Computed values

With PET-OMat-S (machine-learned potential), we obtain for tetragonal SrZrPd$_{4}$Ga$_{4}$ (P4mm, no. 99) a lowest optical phonon at the zone centre (negative if imaginary) of 26.31 cm⁻¹.

Calculations on trigonal NbSi$_{7}$C$_{4}$Ge$_{4}$ (P3m1, no. 156) with PET-OMAD-S (machine-learned potential) (remark: without LO-TO splitting) yield a highest zone-center phonon of 836 cm⁻¹.

Calculations on trigonal Ta$_{2}$Nb$_{3}$MoC$_{6}$ (P3m1, no. 156) ((11$\bar{2}$0) biaxial strain, ε = -3%) with r²SCAN yield a calculated band gap of 0.00 eV.

With PBE+D3(BJ), we obtain for BiNbTe₄ (P-6m2) a formation energy of -0.15 eV per atom.

Calculations on rhombohedral perovskite potassium niobate (uniaxial strain ε = -1% along [0001]) with HSE06@PBE yield a calculated band gap of 4.21 eV.

With r²SCAN, we obtain for IrPt3 (P4/mmm) a density of states within about 0.2 eV of the Fermi level of 1.595 states/eV per atom.

With HSEsol, we obtain for monoclinic ScInAlN$_{3}$ (P2$_{1}$, no. 4) a calculated band gap of 3.46 eV.

With r²SCAN, we obtain for orthorhombic BaCoF$_{4}$ (Cmc2$_{1}$, no. 36) ((001) biaxial strain, ε = +0.5%) a magnetic moment of 0.50 μB per atom.

Calculations on cubic potassium tin iodide with GW (G0W0 from PBE) yield a calculated band gap of 0.84 eV.

With r²SCAN, we obtain for Ba2HfZrO6 (P4/mmm) (remark: doubtful) a hole mass (harmonic mean over directions) of 1.279 m_e.

Calculations on monoclinic Ga$_{4}$PAs$_{2}$Sb (Pm, no. 6) (in the In$_{4}$PAs$_{2}$Sb lattice) with PET-MAD-S 1.6 (machine-learned potential) (remark: without LO-TO splitting) yield a highest zone-center phonon of 261 cm⁻¹.

Calculations on orthorhombic W$_{2}$MoO$_{9}$ (Cmmm, no. 65) ((010) biaxial strain, ε = +2%) with PET-OMat-S (machine-learned potential) yield an energy relative to the unstrained cell of 16.62 meV/atom and a mean in-plane stress, positive in tension of 8.228 GPa.

With MACE-MPA-0 (machine-learned potential), we obtain for orthorhombic PZT 50/50 (Amm2, no. 38) (remark: doubtful: it relaxed to a cell whose proportions differ from the given one's by over 8%) a volume of 14.9 Å³ per atom.

With PET-OMat-S (machine-learned potential), we obtain for monoclinic WMoGe$_{2}$Si$_{2}$ (Cm, no. 8) ((001) biaxial strain, ε = +1%) an energy relative to the unstrained cell of 3.923 meV/atom and a mean in-plane stress, positive in tension of 4.257 GPa.

Calculations on hexagonal indium nitride (P$\bar{6}$m2, no. 187) (pressurized to 3 GPa) with GGA-PBEsol yield a density of states within about 0.2 eV of the Fermi level of 0.162 states/eV per atom, a mean Fermi velocity of 4.082 10⁵ m/s and an enthalpy relative to the wurtzite structure of 490.7 meV/atom.

With GGA-PBE, we obtain for Ta7Mn6C8 (P6/m) a volume of 11.3 Å³ per atom.